First-principles data

Task: estimate the r2SCAN meta-GGA result for the point defect Sn$_\text{Si}$ in ZrSiP$_{2}$ (space group Pm) (14.3% Sn).
Answer: cell parameter a 3.722 Å, b lattice parameter 3.682 Å, lattice constant c 5.385 Å, mean dopant-site bond length (CN = 3) 2.512 Å and change in cell volume per atom 2.122 %

Task: estimate the HSE06 hybrid DFT result for La substituting for Ba (14-fold site) in Ba4SrInAl5 (space group P-6m2) (1 in 12) (remark: doubtful: it includes the strain energy of another functional's geometry).
Answer: substitution energy -0.53 eV

Q: What does PBEsol+DMFT give for a (100)-oriented surface of V$_{2}$Pd (space group P4/nmm) (4.4 Å film)?
A: The largest persistent d-electron local moment in the paramagnet is 0.584 μB, the largest instantaneous d-shell magnetic moment is 2.023 μB and the quasiparticle mass enhancement 1/Z is 1.433.

Q: What does DFT-LDA give for the point defect V$_\text{Mg}^{0}$ in MgGa$_{5}$ (space group R32) (24-atom cell, Ga-rich) (remark: doubtful: it includes the strain energy of another functional's geometry)?
A: The E$_{f}$ is 0.71 eV.

Task: estimate the HSE06 hybrid DFT result for a (100)-oriented surface of Zn$_{5}$Se$_{2}$Te$_{3}$ (space group Imm2) (8.3 Å film).
Answer: average nearest-neighbor distance ⟨d$_{NN}$⟩ 2.499 Å, distance between the top and bottom atomic planes of the slab 6.969 Å and shortest interatomic distance d$_{min}$ 2.406 Å

Q: What does HISS give for K2NaBi (space group P63/mmc)?
A: The theoretical direct gap E$_{g}$,dir is 0.624 eV.

Q: What does HSE06 hybrid DFT give for a neutral O interstitial in CsKS (space group P4/nmm) (24-atom cell)?
A: The theoretical widest band gap in the vicinity of the Fermi level is 3.273 eV and the theoretical electronic gap between occupied and empty levels is 3.273 eV.

Task: estimate the DFT-LDA result for the (110) surface of MgNi2Sb (space group Fm-3m) (6.5 Å film).
Answer: electronic density of states near the Fermi level (within about 0.2 eV) 0.741 states/eV per atom

Task: estimate the r2SCAN meta-GGA result for Al$_{2}$Si$_{2}$S$_{3}$O$_{3}$ (space group P1).
Answer: formation energy -1.81 eV per atom

Q: What does r2SCAN meta-GGA give for the (010) surface of La2Mn2CGe2 (space group C2/m) (10.2 Å film)?
A: The theoretical energy band gap is 0.00 eV.

Q: What does r2SCAN meta-GGA give for a (100)-oriented surface of Hf$_{2}$CoSn (space group P2$_{1}$/m) (5.4 Å film)?
A: The average nearest-neighbor distance ⟨d$_{NN}$⟩ is 2.584 Å, the distance between the top and bottom atomic planes of the slab is 4.503 Å and the shortest interatomic distance d$_{min}$ is 2.511 Å.

Q: What does PBEsol+DMFT give for Zr2TaNbGe2 (space group Immm)?
A: The largest persistent d-electron local moment in the paramagnet is 0.007 μB, the largest instantaneous d-shell magnetic moment is 1.692 μB and the quasiparticle mass enhancement 1/Z is 1.023.

Q: What does r2SCAN meta-GGA give for VPtS$_{2}$Se$_{2}$ (space group C2/m)?
A: The theoretical energy band gap is 0.00 eV.

Task: estimate the GAM result for Pb$_{5}$STe$_{4}$ (space group C2/m) (remark: doubtful).
Answer: orientationally averaged effective hole mass (harmonic average) 0.150 m₀

Task: estimate the DFT-LDA result for a 2D slab of Sb$_{4}$S$_{2}$SeTe$_{3}$ (space group Cm) (1 layer) (remark: doubtful).
Answer: CBM depth below vacuum 5.25 eV

Task: estimate the GGA-PBEsol result for a (101)-oriented surface of PdSe (space group P4$_{2}$/mmc) (6.3 Å film).
Answer: specific surface energy 0.51 J m-2

Task: estimate the GGA-PBEsol result for a (311)-oriented surface of face-centered cubic Pd (5.8 Å film).
Answer: theoretical energy band gap 0.00 eV
Measurements on bulk Pd (Fm-3m) find a band gap of 0 eV (a metal, no gap).

Task: estimate the GAM result for the point defect V$_\text{Cd}^{0}$ in ZrCd$_{3}$ (space group Pm$\bar{3}$m) (32-atom cell).
Answer: electronic density of states near the Fermi level (within about 0.4 eV) 0.790 states/eV per atom

Task: estimate the DFT-LDA result for the point defect V$_\text{Ga}^{0}$ (site 4 of 4) in Ga$_{4}$Se$_{3}$S (space group Pmn2$_{1}$) (32-atom cell, from the pure elements).
Answer: E$_{f}$ 2.56 eV

Q: What does DFT-LDA give for Pb$_{2}$CdO$_{2}$I$_{2}$ (space group C2/m)?
A: The theoretical direct gap E$_{g}$,dir is 2.266 eV.

Q: What does SevenNet-0 (machine-learned potential) give for β-NaS (space group P63/mmc)?
A: The second-order elastic constant C$_{44}$ is 10.37 GPa, the ν (Hill average) is 0.288, the speed of sound (longitudinal, polycrystalline) is 4.271 km s⁻¹, the transverse sound velocity v$_{t}$ of the polycrystalline aggregate is 2.329 km s⁻¹ and the Debye temperature from elastic constants is 273.0 K.

Q: What does DD-r2SCANH give for a neutral Cd vacancy (next to 4 Se) in Cd4Se3Te (space group Amm2) (32-atom cell) (remark: doubtful)?
A: The M$_{tot}$ per cell is 0.000 μB.

Q: What does PBEsol+DMFT give for the point defect As$_\text{S}$ (4-fold site) in BaCo$_{2}$S$_{3}$ (space group Cmcm) (1 in 12) (remark: doubtful: the result may owe much to the strain of another method's geometry)?
A: The largest persistent d-electron local moment in the paramagnet is 0.680 μB and the largest instantaneous d-shell magnetic moment is 1.596 μB.

Task: estimate the r2SCAN meta-GGA result for a (001)-oriented surface of VNi$_{3}$ (space group Pmmn) (8.7 Å film).
Answer: specific surface energy 2.54 J m-2